Bi2NiY6 (P-62m) was studied in r2SCAN+rVV10, where its field gradient Vzz (Ni) equals 6.45 ×10²¹ V/m², its field gradient's asymmetry (Ni) equals 0.00, its quadrupole coupling size (Ni) equals 25.3 MHz, its highest NQR line (Ni) equals 12.6 MHz, its field gradient Vzz (Bi) equals -9.23 ×10²¹ V/m² and its field gradient's asymmetry (Bi) equals 0.00.